Calculated properties

Within vdW-DF-cx, the (010) surface of orthorhombic cadmium stannate in Pbam (9.9 Å thick film) (remark: doubtful: it includes the strain energy of another functional's geometry) is found to have a surface energy of 1.17 J/m².
Within HISS, the (11-20) surface of hexagonal NiCaSi2 in P6_3/mmc (3.8 Å thick film) (remark: doubtful: it includes the strain energy of another functional's geometry) is found to have a surface energy of 1.23 J/m².
Within HSEsol, the (11-20) surface of rhombohedral BiScSr2O6 in R-3 (8.7 Å thick film) (remark: doubtful: it includes the strain energy of another functional's geometry) is found to have a surface energy of 1.23 J/m².
Within PET-OMat-S (machine-learned potential), the (010) surface of monoclinic NiScLaS3 in P2_1/m (7.5 Å thick film) is found to have a surface energy of 0.83 J/m².
Within PBEsol, the (10-10) surface of hexagonal In3Ti4 in P6_3/m (13.8 Å thick film) is found to have a surface energy of 1.88 J/m².
The (100) surface of tetragonal AuCuCs2I6 in I4/mmm (8.1 Å thick film) was studied in HSE06, where its surface energy equals 0.06 J/m².
Within r2SCAN, the (11-20) surface of trigonal Ca2RaAs2 in P-3m1 (7.3 Å thick film) is found to have a surface energy of 0.75 J/m².
Within LDA, the (010) surface of monoclinic Sc3NO3 in P2_1/m (4.7 Å thick film) (remark: doubtful: it includes the strain energy of another functional's geometry) is found to have a surface energy of 2.15 J/m².
Within SG4, the (010) surface of monoclinic GaScN2 in Cm (8.4 Å thick film) (remark: doubtful: it includes the strain energy of another functional's geometry) is found to have a surface energy of 1.40 J/m².
The (110) surface of orthorhombic CoFe7 in Fmmm (4.0 Å thick film) was studied in r2SCAN, where its surface energy equals 2.41 J/m².
Within vdW-DF3-opt2, the (100) surface of tetragonal Ga2Y2Mg in P4/mbm (7.3 Å thick film) (remark: doubtful: it includes the strain energy of another functional's geometry) is found to have a surface energy of 1.48 J/m².
Within r2SCAN, the (010) surface of monoclinic In2PSb in Cm (8.8 Å thick film) is found to have a surface energy of 0.50 J/m².
The (11-20) surface of trigonal Al2InScN4 in P3m1 (6.6 Å thick film) was studied in PET-OMat-S (machine-learned potential), where its surface energy equals 1.36 J/m².
The (111) surface of Ti6In2N in Fm-3m (14.3 Å film) was studied in r²SCAN+SOC (remark: doubtful: it includes the strain energy of another functional's geometry), where its surface energy equals 1.79 J/m².
The (110) surface of CaIr2Sn2 in P4/nmm (8.7 Å film) was studied in HSE06 (remark: doubtful: it includes the strain energy of another functional's geometry), where its surface energy equals 1.15 J/m².
The (11-20) surface of trigonal InHgCsCl6 in P312 (6.8 Å thick film) was studied in HSE06, where its surface energy equals 0.05 J/m².
Within r2SCAN, the (11-20) surface of rhombohedral LuNaSe2 in R-3m (4.0 Å thick film) is found to have a surface energy of 0.61 J/m².
The (100) surface of tetragonal In5Co in I4/mcm (10.4 Å thick film) was studied in r2SCAN (remark: doubtful: it includes the strain energy of another functional's geometry), where its surface energy equals 0.59 J/m².
The (001) surface of Na3ScF6 in P21/c (4.1 Å film) was studied in PBEsol, where its surface energy equals 0.45 J/m².
The (101) surface of tetragonal PdRh5 in P4/mmm (10.4 Å thick film) was studied in r²SCAN+SOC (remark: doubtful: it includes the strain energy of another functional's geometry), where its surface energy equals 2.37 J/m².
The (100) surface of orthorhombic NiTaSi in Pnma (12.3 Å thick film) was studied in PBEsol, where its surface energy equals 3.23 J/m².
The (001) surface of monoclinic HgKS in C2/m (21.3 Å thick film) was studied in PET-OMAD-S (machine-learned potential), where its surface energy equals 0.15 J/m².
Within r²SCAN+SOC, the (10-10) surface of trigonal GaRh3Sc2 in P-3m1 (11.4 Å thick film) (remark: doubtful: it includes the strain energy of another functional's geometry) is found to have a surface energy of 2.02 J/m².
The (100) surface of tetragonal NaCsTe in P4/nmm (5.2 Å thick film) was studied in HSE06, where its surface energy equals 0.21 J/m².